Simulation summary

PBE predicts that WSi3C4 [P3m1] (remark: without LO-TO splitting) has a highest-frequency Γ mode without LO–TO splitting of 818 1/cm. PET-OMAD-S+D3(BJ) (machine-learned potential) predicts that InGaSSe [R3m] (remark: without LO-TO splitting) has a highest-frequency Γ mode without LO–TO splitting of 307 1/cm. MACE-MPA-0 (machine-learned potential) gives MnVP2 [Pmn21] (remark: without LO-TO splitting) a highest-frequency Γ mode without LO–TO splitting of 304 1/cm. PBE predicts that Cd5SSe2Te2 [R3m] (remark: without LO-TO splitting) has a highest-frequency Γ mode without LO–TO splitting of 258 1/cm.